Within hybrid DFT (HSE06), In2SSe2 in Cc, monoclinic is found to have a theoretical electronic band gap of 1.91 eV.
Within vdW-DF-cx, W2TaHfC4 in C2/m, monoclinic (+1.6% biaxial strain in the (001) plane) is found to have a DOS within ~0.2 eV of EF of 0.244 states/eV per atom.
TaZnAl2 in P4/mmm was studied in DFT (PBEsol), where its polycrystalline P-wave velocity equals 5.433 km s⁻¹, its isotropic aggregate VS equals 3.102 km s⁻¹ and its ΘD (elastic) equals 415.0 K.
Within RPA@r²SCAN, Al3Fe2 in I4/mmm, tetragonal is found to have a formation energy of -0.28 eV/atom.
Within hybrid DFT (HSE06), Ag5Co6Nb in Cmmm, orthorhombic is found to have a net magnetic moment μ of 0.94 μB per atom.
Within PET-OMat-S+D3(BJ) (machine-learned potential), La2SnBr2 in R-3m (-1% biaxial strain in the (0001) plane) is found to have a strain energy Es of 0.982 meV per atom and a half-trace of the in-plane stress tensor (compression negative) of -0.466 GPa.
C4H12Br6O4Ta2 in P-1 (at 1 GPa) was studied in r²SCAN+D3(BJ) (remark: doubtful), where its me* equals 6.62 m₀.
Within DFT (r2SCAN), Hf4O in Pm-3m, cubic is found to have a K0 of 146 GPa.